Simulation summary

Q: What does r2SCAN + Landauer transport give for Si at the Σ7 [0001] symmetric tilt grain boundary with (21-30) boundary plane in hcp Ru (Ru-site substitution, solute areal density 3.28 nm⁻²) (remark: this method missed its lab check on pure metals' clean boundaries; the solute changed the boundary's structure; may not be converged)?
A: The solute-induced increase in specific grain boundary resistance is 0.222 fΩ m², the AR is 0.798 fΩ m², the average reflection probability R is 53.9 % and the Landauer conductance per unit area is 0.6756 ×10¹⁵ S/m².

Task: estimate the LAK + Landauer transport result for the Cl-decorated Σ9 [1-10] (221) symmetrical tilt GB in CsCl-type RuAl (Cl on Ru sites) (number of solute atoms per unit GB area = 3.75 nm⁻²) (remark: the same calculation in r2SCAN missed its lab check on pure metals' clean boundaries; the solute changed the boundary's structure; may not be converged).
Answer: solute-induced increase in specific grain boundary resistance 1.11 fΩ m², AR 2.01 fΩ m², average reflection probability R 73.5 % and Landauer conductance per unit area 0.3656 ×10¹⁵ S/m²

Q: What does PBEsol + spin-orbit coupling + Landauer transport give for Al at the Σ5 (310)[001] symmetric tilt grain boundary in fcc Ir (Ir-site substitution, solute areal density 1.07 nm⁻²) (remark: the same calculation in r2SCAN missed its lab check on pure metals' clean boundaries; may not be converged)?
A: The solute-induced increase in specific grain boundary resistance is 0.029 fΩ m², the AR is 0.855 fΩ m², the average reflection probability R is 62.5 % and the Landauer conductance per unit area is 0.7316 ×10¹⁵ S/m².

Q: What does PBEsol + Landauer transport give for carbon interstitial at the asymmetric Σ33 grain boundary (-2 -13 5)/(-3 -3 2) in body-centered cubic molybdenum, 33.6° misorientation (site ranked 1 of 76 by stability with a machine-learned interatomic potential (1 = most stable), 0.72 solute atoms/nm²) (remark: the same calculation in r2SCAN missed its lab check on pure metals' clean boundaries)?
A: The solute-induced increase in specific grain boundary resistance is 0.032 fΩ m², the AR is 0.845 fΩ m², the average reflection probability R for electrons incident from the (-2 -13 5) grain is 51.9 %, the average reflection probability R for electrons incident from the (-3 -3 2) grain is 51.1 % and the Landauer conductance per unit area is 0.6091 ×10¹⁵ S/m².

Task: estimate the PBEsol + Landauer transport result for H at the (221)[1-10] Σ9 STGB of fcc Cu (interstitial solute, areal density 2.61 nm⁻²) (remark: the same calculation in r2SCAN missed its lab check on pure metals' clean boundaries).
Answer: solute-induced increase in specific grain boundary resistance 0.029 fΩ m², AR 0.274 fΩ m², average reflection probability R 23.8 % and Landauer conductance per unit area 0.8689 ×10¹⁵ S/m²

Q: What does r2SCAN + Landauer transport give for B at the Σ5 (001) twist grain boundary in fcc Rh (interstitial, 2.77 solute atoms per nm²) (remark: this method missed its lab check on pure metals' clean boundaries; the solute changed the boundary's structure; the functionals differ widely on the added resistance; may not be converged)?
A: The solute-induced increase in specific grain boundary resistance is 0.027 fΩ m², the AR is 0.425 fΩ m², the average reflection probability R is 50.3 % and the Landauer conductance per unit area is 1.183 ×10¹⁵ S/m².

Q: What does PBEsol + Landauer transport give for interstitial H at the (112)[1-10] symmetric tilt grain boundary in C11b MoSi2 (2.44 solute atoms per nm²) (remark: the same calculation in r2SCAN missed its lab check on pure metals' clean boundaries; may not be converged; sensitive to the cell, as the crystal has few channels)?
A: The solute-induced increase in specific grain boundary resistance is -4.1 fΩ m², the AR is 9.64 fΩ m², the average reflection probability R is 58.2 % and the Landauer conductance per unit area is 0.06039 ×10¹⁵ S/m².

Task: estimate the r2SCAN + Landauer transport result for the Σ5 (210)[001] symmetrical tilt grain boundary of CsCl-type NiAl with interstitial nitrogen (number of solute atoms per unit GB area = 2.73 nm⁻²) (remark: this method missed its lab check on pure metals' clean boundaries; may not be converged).
Answer: solute-induced increase in specific grain boundary resistance 0.21 fΩ m², AR 1.03 fΩ m², average reflection probability R 51.1 % and Landauer conductance per unit area 0.4975 ×10¹⁵ S/m²

Q: What does r2SCAN + Landauer transport give for S substituting for Si at the Σ9 (221)[1-10] symmetric tilt grain boundary in fluorite CoSi2 (0.79 solute atoms per nm²) (remark: this method missed its lab check on pure metals' clean boundaries; may not be converged)?
A: The solute-induced increase in specific grain boundary resistance is -0.070 fΩ m², the AR is 1.91 fΩ m², the average reflection probability R is 60.8 % and the Landauer conductance per unit area is 0.3187 ×10¹⁵ S/m².